r2SCAN on r2SCAN+rVV10 geometries gives a surface W atom (bonded to 10 W, and to O and C of the adsorbate; level with the adsorbate-free surface's top heavy atom; one of 3 alike) beside the adsorbed product of the step Mo(CO)6 → Mo(CO)5* + CO* on bare W(110) slab (coverage 0.88 per nm²) (remark: the product may have lower forms) a Bader charge of W (ground state) of 0.40 e, a Bader charge of W (with the core hole, counting its charge) of -0.17 e and a range of the initial-state W 4f7/2 shifts over the like atoms (highest less lowest) of 0.16 eV.